First-principles data

Within r2SCAN on HSE06 geometries, interstitial Ti in diamond cubic Si (Fd-3m) (charge +1, spin 3/2, about Td symmetry, nucleus: Si with 4 Si at 2.35 to 2.42 Å and 1 Ti at 2.77 Å, 2.77 Å from the atom with the most spin, mean of 6 alike) (remark: the isotropic part lacks core polarization) is found to have an isotropic ²⁹Si hyperfine parameter A_iso of -1.47 MHz and a ²⁹Si anisotropic hyperfine parameter b (with A∥ = a + 2b) of -3.60 MHz.